At the PBEsol on HSE06 geometries level, a Sc_Hf-F_O pair in monoclinic hafnium oxide (charge -1, spin 1/2, on the O site with 3 Hf at a mean 2.08 Å, about C1 symmetry, nucleus: Sc with 6 O at 2.05 to 2.31 Å and 1 F at 2.19 Å, part of the defect, 4.21 Å from the atom with the most spin) (remark: not checked against measurements) shows a quadrupole coupling eQVzz/h of ⁴⁵Sc of -18.9 MHz.
According to DD-PBE0 on HSE06 geometries, Sc on La's site in hexagonal La2O3 (space group P-3m1) (charge -1, spin 1/2, about Cs symmetry, nucleus: Sc with 4 O at 2.00 to 2.02 Å, part of the defect, 3.52 Å from the atom with the most spin) (remark: not checked against measurements; the cell is far too small for this state) has a quadrupole coupling eQVzz/h of ⁴⁵Sc of -32.7 MHz.